Calculations on HfTi₂CrC₄ [No. 12] with r2SCAN meta-GGA yield a lattice parameter along the a axis of 10.22 Å, a cell length b of 3.117 Å, a lattice parameter c of 5.320 Å, a D_calc of 7.437 g/cc, a ⟨dNN⟩ of 2.148 Å and a conventional-cell β of 99.68 °.
With SevenNet-0 (machine-learned potential), we obtain for In₂AsSb [No. 129] (starting from the Pmmn structure) a formation energy per atom of -0.01 eV per atom.
With r2SCAN meta-GGA, we obtain for Ba₃SiBr₂ [No. 71] a mean atomic volume of 39.4 Å³ per atom.
Calculations on CaSnO₂ [No. 59] with rev-vdW-DF2 yield a lowest zone-center optical phonon frequency (negative if imaginary) of 34.51 cm-1, an onset of the high-absorption region (α ≥ 10/μm) of 0.876 eV, an optical reflectivity at a wavelength of 589 nm of 13.49 %, an index of refraction n for 589 nm light of 2.135, an absorption index k at 589 nm of 0.209 and an index of refraction n for 193 nm light of 1.620.
With r2SCAN meta-GGA, we obtain for HgIn4As4Se [R3m] (+1.5% shear strain between [0001] and [1-100]) a strain energy Es of 0.442 meV/atom and a tangential stress of 0.328 GPa.
Calculations on LaAsO₃ [No. 160] with HSE06 hybrid DFT yield a calculated minimum direct energy gap of 5.503 eV, a Voigt–Reuss–Hill shear modulus of 13.44 GPa, a Hill-averaged Young's modulus of 37.35 GPa, an elastic constant C11 of 124.1 GPa, an elastic constant C12 of 90.58 GPa and an elastic constant C13 of 45.16 GPa.
With GGA-PBEsol, we obtain for FePt₁₂In₃ [No. 123] a transverse elastic wave velocity in the polycrystal of 2.048 km s⁻¹ and a θD^el of 274.9 K.
With WC, we obtain for TaNb3N4 [Cm] (remark: doubtful) a directionally averaged hole effective mass (harmonic mean) of 0.166 mₑ.
With r2SCAN meta-GGA, we obtain for Ti2HfMoC4 [C2/m] a density of electronic states g(E) within roughly 0.2 eV on either side of the Fermi level of 0.320 states/eV per atom.
With TM, we obtain for BaCu2Si [Pmmn] a density of electronic states g(E) within roughly 0.2 eV on either side of the Fermi level of 0.376 states/eV per atom.
With PBEsol+D3, we obtain for beta-acetonitrile (C₂H₃N) [No. 36] (3 GPa) a directionally averaged hole effective mass (harmonic mean) of 1.505 mₑ.
Calculations on Ba2PbTeO6 [C2/m] with GGA-PBEsol yield a directionally averaged hole effective mass (harmonic mean) of 0.903 mₑ.
Calculations on Al₄BP₅ [No. 160] with optB88-vdW yield a directionally averaged hole effective mass (harmonic mean) of 0.344 mₑ.
With HSE06 hybrid DFT, we obtain for CaPt₂GeSi [No. 129] a density of electronic states g(E) within roughly 0.2 eV on either side of the Fermi level of 0.347 states/eV per atom.
With vdW-DF3-opt1, we obtain for Ni₅RuAl₆ [No. 65] a mean atomic volume of 12.0 Å³ per atom.
Calculations on CaLaFe₄Ge₄ [No. 123] with MS-PBEl yield a density of electronic states g(E) within roughly 0.2 eV on either side of the Fermi level of 0.567 states/eV per atom, a spin polarization near the Fermi level of 10.30 % and a max. atomic spin moment ms of 2.493 μB.
With rigid-ion Morse (force field), we obtain for Ba4CaO5 [I4/m] (remark: without LO-TO splitting) a maximum zone-center phonon frequency (no LO-TO splitting) of 413 cm-1.
With HISS, we obtain for Ni₈As₂P [No. 12] (under biaxial strain of -0.8% in the (001) plane) a density of electronic states g(E) within roughly 0.4 eV on either side of the Fermi level of 0.289 states/eV per atom.
Calculations on IrSnTe₄ [No. 10] (67% unlike-species pairs, P2/m ordering) with r2SCAN meta-GGA yield a D_calc of 8.089 g/cc and a ⟨dNN⟩ of 2.719 Å.
With PET-MAD-S 1.6 (machine-learned potential), we obtain for K₂AlF₆ [No. 164] (15 GPa) a K0 of 107 GPa.
Calculations on TaZn₃ [No. 187] with TM yield a density of electronic states g(E) within roughly 0.2 eV on either side of the Fermi level of 0.517 states/eV per atom and a Fermi-surface average of vF of 5.147 10⁵ m/s.
Calculations on Ca2Ni2O5 [P4/mmm] (+2.4% biaxial strain in the (110) plane) with HSEsol yield a mean atomic volume of 11.0 Å³ per atom.
With GGA-PBEsol, we obtain for AuAlTe2 [I-42d] (remark: doubtful: the gap is so narrow that the bands may be inverted) a directionally averaged hole effective mass (harmonic mean) of 0.073 mₑ.
With r2SCAN meta-GGA, we obtain for Ca₂Pb₃O₈ [No. 12] a calculated energy band gap of 1.58 eV.